{"compound": "diamond-cubic Ge", "space_group": "Fd-3m", "system": "interstitial platinum, zero net charge", "method": "HSE06", "remark": "from a small supercell, whose images affect the defect strongly; rough, as an atom is too loosely held to be harmonic", "on-site force constant of Pt along the softest direction [eV/Å²]": 1.6, "on-site force constant of Pt along the intermediate principal axis [eV/Å²]": 7.5, "Pt self-force constant along the stiffest principal axis [eV/Å²]": 7.5}